DFT results

| Compound | Symmetry | Case | Theory | Remark | Result |
|---|---|---|---|---|---|
| Cu2FeSnS4 | Fmm2 | - | GGA-PBEsol | - | net moment 0.00 μB per atom |
| Sn3Ti2Se7Te3 | P3m1 | - | DFT-LDA | - | density of states within about 0.4 eV of the Fermi level 0.410 states/eV per atom |
| ramsdellite TiO2 | - | -2.4% uniaxial strain along [001] | r²SCAN+D3(BJ) | - | energy relative to the unstrained cell 1.705 meV/atom; uniaxial stress, positive in tension -2.050 GPa |
| Ca5CrSe6 | C2/m | - | EV93 | - | net moment 0.33 μB per atom |
| ScTiFe2C | P4/mmm | - | HSE | - | theoretical band gap 0.00 eV |
| Sc6UO12 | R-3 | - | PBEsol+U | - | elastic constant C33 282.4 GPa; elastic constant C44 80.87 GPa; Poisson's ratio (Hill average) 0.320; longitudinal speed of sound in a polycrystal 7.028 km/s; transverse speed of sound in a polycrystal 3.613 km/s; elastic Debye temperature 530.0 K |
| LuSeCl | Pmmn | - | MS2 | doubtful | hole mass (harmonic mean over directions) 0.624 m_e |
| CaAuAs | P-6m2 | - | DFT-LDA | - | density of states within about 0.2 eV of the Fermi level 0.306 states/eV per atom; mean Fermi velocity 4.713 10⁵ m/s; shear modulus (Hill average) 31.47 GPa; Young's modulus (Hill average) 82.67 GPa; elastic constant C11 168.8 GPa; elastic constant C12 105.7 GPa |